Simulation summary

When chalcopyrite CuBSe2 is calculated with PBEsol, with the gap widened to HSE06's, the electronic part of the relative permittivity after widening the bandgap to that of HSE06 is 8.3 and the static relative permittivity εr with the bandgap opened to match HSE06 is 9.3.
We ran PBEsol, with the gap widened to HSE06's on tetragonal CuAlS2 [P-42c] and found that its electronic part of the relative permittivity after widening the bandgap to that of HSE06 is 5.6 and its static relative permittivity εr with the bandgap opened to match HSE06 is 7.6.